compound & symmetry & system & method & remark & result \\
\hline
cubic molybdenum & Im-3m & (100) cleavage through a layer of substitutional In on Mo sites, 1 In per 4 primitive in-plane unit cells (planar density 2.52 × 10¹⁴ cm⁻²), electrically neutral cell, fracture plane between layers initially 1.58 Å apart & PBEsol on rescaled r²SCAN geometries & the same calculation in r2SCAN missed its lab check; may be of another magnetic state & segregation energy per In atom from the bulk to the relaxed fracture surface (negative for an embrittler) -3.01 eV; relative shift of the relaxed separation work from the pure-crystal value -17.4 % \\
otherwise H-covered Si(001)-2×1, with its top layer of Ge & - & reaction Ga(C2H5)2* → GaH(C2H5)* + C2H4(g) (β-hydride elimination; the group's β H atom goes to the Ga atom that bore the alkyl) at the two atoms of one dimer (Ge-Ga(C2H5)2 and Ge-H), computational cell spanning 2.36 nm^2 & r²SCAN+rVV10 & - & ZPE correction to Ea -0.12 eV; ZPE correction to the reaction energy, to the separated products -0.19 eV \\
monoclinic ZrO2 & P21/c & Nb on Zr's site next to Sc on Zr's site, charge +1, spin 1/2, about C1 symmetry, nucleus: Sc with 7 O at 2.12 to 2.31 Å, part of the defect, 2.2 Å from the atom with the most spin & r²SCAN on HSE06 geometries & a lower, rearranged state exists & Voronoi atomic spin population ρ -0.009 electrons \\
amorphous HfO2 bearing 6.7 OH groups per square nanometer & - & surface O atom (bonded to Hf, and to Si of the adsorbate; 0.2 Å above the adsorbate-free surface's top heavy atom) beside reacted SiBr4 (split into Br3Si (on O) and Br (on Hf)), coverage = 0.84/nm2 & r²SCAN+rVV10 & one small patch, and a learned potential made the glass; other products may be lower & interatomic distance between bonded O and Hf atoms 2.04 angstrom; d(O–Si_ads) 1.58 angstrom \\
V_O–2H complex near the o-Hf0.5Zr0.5O2(100)/a-SiO2 interface & - & in the amorphous SiO2, 1.9 Å away from interface 1 & HSE06 & one site in one model; the defect moves or rebonds away from this site; a nearby site is lower; a lower state of another sort isn't counted; the passivant doesn't stay bonded at the defect; not checked against measurements & total energy gain from adding 2 free H atoms, charge state +2 throughout 6.77 eV; binding energy (positive if bound) relative to 2 free H atoms (Fermi level at the VBM of orthorhombic Hf0.5Zr0.5O2) 10.60 eV \\
16-formula-unit wurtzite CaO supercell with 8 Be_Ca & - & single stress-free SQS cell, P1 & r²SCAN+rVV10 & not checked against measurements; the wurtzite cell is probably only metastable; the wurtzite cell's phonons weren't tested & avg. bond distance for Ca 2.327 angstrom; effective coordination number (ECoN) of Ca 5.2; avg. bond distance for Be 1.610 angstrom; effective coordination number (ECoN) of Be 3.5 \\
a-InZnO (In:Zn = 1:5) & - & O atom (bonded to 1 In and 2 Zn; to 1 In and 3 Zn without the defect; 1.69 Å from the defect) at interstitial H (charge -1; as a hydroxyl; nearest metals Zn at 2.4 Å, Zn at 2.4 Å, In at 2.6 Å, Zn at 2.7 Å and In at 2.9 Å) & LAK on r²SCAN geometries & such values missed their lab check; a learned potential made the glass; it may ionize in a larger cell; metals trap two of the electrons, and in HSE06 such forms are almost never as stable as charge +1 & ¹⁷O NMR quadrupolar coupling parameter C_Q -3.04 MHz \\
germanium & - & substitutional carbon atom neighboring a substitutional carbon atom, total spin moment of 0 μB in the 0 charge state and 1 μB in the -1 charge state & DD-r²SCAN & the pair isn't bound at some charges; from an extrapolated curve; such values missed their lab check & lattice relaxation energy in charge state 0, starting from the relaxed structure of charge state -1 0.49 eV; lattice relaxation energy in charge state -1, starting from the relaxed structure of charge state 0 0.91 eV \\
Rh(100) with adsorbed PFO & - & - & RPBE//rev-vdW-DF2 & the same calculation in rev-vdW-DF2 missed its lab check & formation energy with H2O(g), PH3(g), HF(g) and H2(g) as reference species -1.93 eV \\
amorphous In-Ga-Zn-O (In:Ga:Zn = 1:4:1) & - & Ga atom (bonded to 4 O; to 5 O without the defect; 2.88 Å from the defect) at interstitial H (charge -1; as a hydroxyl; nearest metals Zn at 2.4 Å, Ga at 2.5 Å, In at 2.6 Å, Zn at 2.7 Å and Zn at 2.7 Å) & r²SCAN & not checked against measurements; a learned potential made the glass; it may ionize in a larger cell; metals trap two of the electrons, and in HSE06 such forms are almost never as stable as charge +1; without the cell's charged background, about 0.2 eV higher per unit of positive charge; with the core hole its sign may differ & initial-state gallium 1s core-electron binding energy minus its mean value in the film without defects 0.48 eV; Ga 1s BE shift (initial state only, same atom, defective minus pristine) 0.56 eV \\
pristine Au(111) & - & ordered monolayer of the phosphonic acid C7H9O3P (R-PO(OH)2 → RPO3H* + ½ H2, R = benzyl), areal density 3.92 nm⁻², 2-molecule supercell & optB88-vdW on rev-vdW-DF2 geometries & not checked against measurements; noisy by about 0.05 eV; without the herringbone reconstruction & bare-substrate work function 5.51 eV \\
clean Si(001)-(2×1) apart from the reaction site & - & reaction F* + H* → HF(g) (recombinative desorption) at the two atoms of one dimer (Si-F and Si-H), 2.36 nm² simulation cell & RPBE//r²SCAN+rVV10 & not checked against measurements & ΔE_rxn (separated products) 2.53 eV \\
gaseous AgCl & - & name: silver monochloride & r²SCAN-D4//ωB97X-D3(BJ) & - & adiabatic electron affinity (EA_a) 1.66 eV \\
interstitial H in amorphous In-Mg-O with an In/Mg atomic ratio of 5/1 & - & sample-averaged & r²SCAN & a learned potential made the glass; not checked against measurements; the RPA puts such levels lower in energy & (+1/-1) transition level below the conduction band minimum (most stable site for each charge state, hydride only for charge -1) -1.37 eV \\
gaseous RhCp(CO)(SMe2) & - & name: carbonyl(cyclopentadienyl)(dimethyl sulfide)rhodium & G0W0@ωB97X-D3(BJ)//ωB97X-D3(BJ) & not checked against measurements & binding energy of occupied level 19, counted from the highest, with levels of like energy grouped 17.7 eV; binding energy of occupied level 20, counted from the highest, with levels of like energy grouped 17.9 eV; binding energy of occupied level 21, counted from the highest, with levels of like energy grouped 20.2 eV; binding energy of occupied level 22, counted from the highest, with levels of like energy grouped 22.2 eV; binding energy of occupied level 23, counted from the highest, with levels of like energy grouped 23.2 eV; binding energy of occupied level 24, counted from the highest, with levels of like energy grouped 25.5 eV \\
hexagonal ruthenium & P6_3/mmc & (0001) cleavage through a layer of substitutional Au on Ru sites, 1 Au per 4 primitive in-plane unit cells (planar density 3.95 × 10¹⁴ cm⁻²), electrically neutral cell, fracture plane between layers initially 2.13 Å apart & r²SCAN & - & tensile stress across the cleavage plane when rigidly opened by 0.25 Å 28.3 GPa; tensile stress across the cleavage plane when rigidly opened by 0.45 Å 33.7 GPa; tensile stress across the cleavage plane when rigidly opened by 0.51 Å 34.0 GPa; tensile stress across the cleavage plane when rigidly opened by 0.65 Å 33.1 GPa; tensile stress across the cleavage plane when rigidly opened by 0.9 Å 28.6 GPa; tensile stress across the cleavage plane when rigidly opened by 1.4 Å 17.4 GPa \\
second transition state in the aqueous cleavage of the Si-O bond of SiH2(SiH3)-OH (a cluster model of silicon) by acid hydrolysis with H3O⁺ & - & 3 further explicit waters, etchant at 1 mol/L, associative path; at this point: Si-O breaks and H transfer & ωB97M-V/SMD//B3LYP-D4 & - & WBI(Si–O_leaving) 0.12; intrinsic atomic orbital partial charge on the central silicon atom 0.82 e; IAO partial charge of the leaving oxygen atom -0.75 e \\
gaseous WF & - & name: tungsten monofluoride & binary-encounter-Bethe (BEB) theory on Hartree-Fock orbitals with an ωB97M-V threshold & not checked against measurements; its ionization threshold is unsure & total EI cross section (10 eV) 0.437 Å²; total EI cross section (12 eV) 1.21 Å² \\
cubic nickel monoaluminide & Pm-3m & substitutional iridium on the aluminum site, chemical potentials bounded by the elemental phases or spontaneous vacancy formation, competing compounds not considered & RPBE on r²SCAN geometries & not checked against measurements & defect formation energy of dissolved Ir, Ni-rich chemical potentials, bulk Ir reference 0.10 eV; defect formation energy of dissolved Ir, Al-rich chemical potentials, bulk Ir reference 1.14 eV \\
cubic yttrium oxide & - & substitutional nickel on the yttrium site, Y sublattice position coordinated by 6 O atoms, mean separation 2.28 Å, total spin magnetization 0 μB (charge state +1), 1 μB (charge state 0) & HSE06 & a lower electronic state was found; such energies were too low in their lab check & vertical optical emission energy, conduction band to defect, charge +1 before capture 3.21 eV \\
product complex of the gas-phase reaction MoO2Br2 + Si(OH)3(Si(OH)3) → MoO2(Si(OH)3)Br + SiBr(OH)3 & - & singlet; second reactant: a molecular model of an oxygen vacancy, which is an Si-Si bond; surface modeled: silica & ωB97M-V//ωB97X-D3(BJ) & not checked against measurements & enthalpy relative to the separated reactants at 298 K -88.0 kJ/mol \\
diffusion of the interstitial C along the coincidence interface of Si-terminated CoSi2(111) with bcc Ta(110) & - & 5:8 interface supercell, azimuthal rotation 24.7°, misfit strain of 0.5% and -1.5% taken up by Ta & RPBE & the same calculation in r2SCAN missed its lab check; an idealized interface; the defect probably lies lower away from the interface; the defect's lowest form includes an antisite, and might come apart; some host atoms leave their sites in the lowest form & E_segr vs the same defect in bulk CoSi2 (<0 = bound) -2.95 eV \\
bare InP(110) & - & neutral Te atom on P's site, 1.47 nm² simulation cell & RPBE//r²SCAN+rVV10 & r2SCAN+rVV10 missed its lab check; may include the trapping of the dopant's carrier & E_seg (layer 6 → top layer), negative if favorable -1.28 eV; segregation energy from the 6th to the 2nd atomic layer, negative if favorable -0.58 eV; E_seg(6→3), negative = favourable -0.46 eV; layer-6-to-layer-4 segregation energy, negative values favour segregation -0.23 eV \\
a-SiO2 slab with a surface OH concentration of 4.1 per nm² & - & reaction O-H* + O-As(NMe2)2* → (O)2As(NMe2)* + HNMe2 (later ligand exchange; following O-H* + As(NMe2)3 → O-As(NMe2)2* + HNMe2; the grafted As is bonded to one O of the surface), computational cell spanning 1.45 nm^2 & r²SCAN+rVV10 & one patch of a glass that a learned potential made & calculated band gap of the thin slab before the reaction step (surface states included) 4.46 eV; calculated HOMO–LUMO gap of the thin slab after reaction (including surface states, any gaseous by-product removed) 4.34 eV \\
CH2C(O)CHC(O)O(a) → CH2C(O)CHCO(a) + O(a) on the Pt(111) facet & - & - & harmonic transition-state theory on r²SCAN+rVV10//rev-vdW-DF2 & the same calculation in rev-vdW-DF2 missed its lab check on barriers & log10(k1/s⁻¹), forward step, T = 200 °C 0.6; log10(k1/s⁻¹), forward step, T = 300 °C 2.7; log10(k1/s⁻¹), forward step, T = 400 °C 4.2; log10 kb (s⁻¹ per site, unit coverages) at 300 °C 2.9 \\
cubic rhodium aluminide & Pm-3m & substitutional iridium on the aluminum site & optB86b-vdW on r²SCAN geometries & not checked against measurements & defect formation energy of dissolved Ir, chemical potentials fixed by bulk Ir and bulk Al 3.13 eV \\
breaking of the Zr-O bond in a cluster model of ZrO2, Zr(OH)F2-OZr(OH)3, by HF with H3O⁺ participation in the aqueous phase & - & with 3 extra waters treated explicitly, 1 mol L⁻¹ preassembled etchant, metal first coordinates the incoming group & r²SCAN-D4/SMD//B3LYP-D4 & this method missed its lab check; the change with temperature is unreliable; the metal has fewer neighbors than in many solids, so may react far more easily than its film; the metal may hold too few waters; ωB97M-V's barriers on metals are below measured ones; forms with a further bridge, which can be much lower, were left out & lg(k/s⁻¹) per bond from Eyring theory at 80 °C and c(preassociated etchant) = 1 mol/L 4.9 \\
hexagonal rhenium & P6_3/mmc & interstitial nitrogen diffusion, along the slowest direction, in the (001) plane & r²SCAN + harmonic transition-state theory & this method missed its lab check on diffusivities & log₁₀ D (D in m²/s) at 100 °C -32.1; log₁₀ D (D in m²/s) at 400 °C -20.2; log₁₀ D (D in m²/s) at 800 °C -14.7; diffusion activation energy Q (from the slope of the Arrhenius plot at 400 °C) 1.98 eV; common logarithm of the diffusion frequency factor D₀ in m²/s at 400 °C -5.4 \\
C-doped InN (P63mc, 1.39% of In sites substituted, 4.5×10²⁰ cm⁻³) & - & periodic neutral dopants, r2SCAN lattice of the undoped material, dopant site symmetry m, SOC not included & LAK on r²SCAN geometries & the same calculation in HSE06 missed its lab check & Fermi level position above the VBM 1.481 eV; absorption-edge blueshift 1.238 eV; conduction-electron optical mass m_opt 0.336 m₀; bare plasma energy 1.35 eV \\
N substituting for O, with H added, near the a-SiO2/a-InGaZnO4 interface & - & in the amorphous InGaZnO4, 1.1 Å away from interface 2 & r²SCAN & one site in one model; not checked against measurements & energy to release H to an interstitial site 6.0 Å into amorphous InGaZnO4, Fermi level at the VBM of amorphous InGaZnO4 0.05 eV; binding energy relative to interstitial H 6.0 Å into amorphous InGaZnO4, bound positive, midgap Fermi level of amorphous InGaZnO4 0.54 eV; binding energy versus interstitial H 6.0 Å into amorphous InGaZnO4, positive if bound, n-type limit with EF at the a-InGaZnO4 CBM 0.54 eV \\
reaction Ru(C6H6)(chd)* → Ru(cyclo[CH2CHCHCHCHCH])(C6H6)* + H* on Al-terminated RuAl(100) precovered with 1.2 chd per nm² & - & 1.61 nm² cell, chd: 1,3-cyclohexadiene & harmonic transition-state theory on RPBE//rev-vdW-DF2 & may be too fast, as any rise to the separated fragments isn't counted; the reactant is unbound in this method, so this means little & log10(k1/s⁻¹), forward step, T = 200 °C -2.9; log10(k1/s⁻¹), forward step, T = 300 °C -0.3; log10(k1/s⁻¹), forward step, T = 400 °C 1.6 \\
amorphous InGaZnO4 bearing 6.9 OH groups per square nanometer & - & surface Ga atom (bonded to 3 O, and to N of the adsorbate; 1.1 Å below the adsorbate-free surface's top heavy atom) beside intact adsorbed SiH2(NEt2)2, coverage = 0.43/nm2 & r²SCAN+rVV10 & one small patch, and a learned potential made the glass; the surface is metastable, as it has a lower form; at best metastable, as a reacted form is lower; a bond of the surface opens & Ga-O bond length (min) 1.83 angstrom; maximum bond distance r_max(Ga–O) 1.89 angstrom; d(Ga–N_ads) 1.99 angstrom \\